Task: estimate the transition-state theory on r2SCAN+rVV10 result for the reaction O-SiHCl2* + N2O → O-SiCl2(OH)* + N2 (oxidant's insertion; following O-H* + SiHCl3 → O-SiHCl2* + HCl; the grafted Si is bonded to one O of the surface) on α-cristobalite SiO2(101) with 4.9 single silanols per nm² (1.63 nm² cell) (remark: not checked against measurements).
Answer: log10 of the rate of crossing the barrier in s⁻¹ (from the gas at 1 Torr, per free site, 100 °C) -20.4, log10 of the rate of crossing the barrier in s⁻¹ (from the gas at 1 Torr, per free site, 200 °C) -15.4, log10 of the rate of crossing the barrier in s⁻¹ (from the gas at 1 Torr, per free site, 300 °C) -12.1, log10 of the rate of crossing the barrier in s⁻¹ (from the gas at 1 Torr, per free site, 400 °C) -9.8, log10 of the rate constant of crossing the barrier in s⁻¹ (from the adsorbed state, 100 °C) -14.3 and log10 of the rate constant of crossing the barrier in s⁻¹ (from the adsorbed state, 200 °C) -8.6